Simulation summary

formula, symmetry, case, method, remark, result
Zr, "P6_3/mmc, hexagonal", Cr_i center, optB86b-vdW on r2SCAN geometries, -, magnetic moment of Cr 0 μB
Cl transfer to the surface (SiHCl3* → SiHCl2* + Cl*) on the Si-terminated TaSi2(10-12) slab with a preadsorbed Br layer of 7.9 atoms nm⁻², -, surface cell area 1.53 nm², harmonic transition-state theory on rev-vdW-DF2, "this method missed its lab check on clean surfaces' barriers; the surface itself rearranges; the layer has a lower arrangement that the search missed; the layer rearranges into a higher form than its reference, and a lower one may exist; may include a further rebuilding of the surface; only an estimate, as no saddle converged", log10 of the forward rate constant in s⁻¹ (200 °C) -14.6; log10 of the forward rate constant in s⁻¹ (300 °C) -10.0; log10 of the forward rate constant in s⁻¹ (400 °C) -6.8
Ni3Si, Pm-3m, "dissolved Cd, rich limits set by the pure elements or spontaneous vacancies, ignoring other compounds", PBEsol on r2SCAN geometries, the same calculation in r2SCAN missed its lab check; this route is in doubt, "equilibrium activation energy of diffusion by Ni vacancies, from its most stable site (Ni-rich) 3.74 eV; equilibrium activation energy of diffusion by Ni vacancies, from its most stable site (Si-rich) 1.81 eV"
aqueous-phase reaction between HF and SiF3(SiH(SiH3)2) producing SiF4 and SiH2(SiH3)2, -, "purely implicit solvation in pure water, undissociated molecules at 1 M", ωB97M-V/C-PCM//B3LYP-D4, checked against only a few measurements, Gibbs energy of reaction at 25 °C -125.6 kJ/mol